B2GP-PLYP-D3(BJ)//ωB97X-D3(BJ) gives the gas-phase dissociative ionization e⁻ + MnCp(CO)2(CNMe) → MnCp(CO)2 + CNMe⁺ + 2 e⁻ (CNMe: methyl isocyanide) (remark: this method's mean absolute error is over its lab check's limit; the double hybrid and the other functionals disagree; a ground state's spin is unsure; spin-contaminated) a thermochemical threshold E_th(0 K) of 14.49 eV.
r2SCAN-D4//ωB97X-D3(BJ) gives the gas-phase ion-pair formation e⁻ + CoCp(CO)(thf) → CoCp(thf)⁻ (as loosely held pieces) + CO⁺ + e⁻ (thf: tetrahydrofuran) (remark: not checked against measurements; a ground state's spin is unsure) a thermochemical threshold E_th(0 K) of 15.82 eV.
B2GP-PLYP-D3(BJ)//ωB97X-D3(BJ) predicts that the gas-phase dissociative electron attachment e⁻ + CrO2(NMe2)2 → CrO(NMe2)2 + O⁻ (remark: not checked against measurements; the double hybrid and the other functionals disagree; spin-contaminated) has a thermochemical threshold E_th(0 K) of 5.40 eV.
ωB97M-V//ωB97X-D3(BJ) predicts that the gas-phase ion-pair formation e⁻ + ScH(NMe2)2 → ScH(NMe2)⁻ + NMe2⁺ (rearranged) + e⁻ (remark: not checked against measurements) has a thermochemical threshold E_th(0 K) of 8.98 eV.